First-principles data

Calculations on a Cl atom (in ClMoO2; bonded to Mo) of the adsorbed product of the step S-H* + MoO2Cl2 → S-MoO2Cl* + HCl on Ge(100)-(2×1) slab with one SH at the same end of every dimer in a row and one H at the opposite end (at a coverage of 0.78/nm²) with r²SCAN ΔSCF on r²SCAN+rVV10 geometries (remark: not checked against measurements; the product may have lower forms) yield a ΔBE_initial(Cl 2p3/2) vs. Cl bonded to Mo in MoO2Cl2(g) of -0.38 eV.
Calculations on a Cl atom (bonded to H and 3 F) of intact adsorbed ClF3 on Si0.5Ge0.5(100) slab with one Si-bound OH and one Ge-bound H per dimer, alternating between the two sides of the row (at a coverage of 0.82/nm²) with r²SCAN ΔSCF on r²SCAN+rVV10 geometries (remark: not checked against measurements; one random arrangement of the alloy; at best metastable, as a reacted form is lower) yield an initial-state contribution to the chlorine 2p3/2 chemical shift from chlorine with 3 bonded fluorine neighbours in ClF3 vapour of -2.24 eV.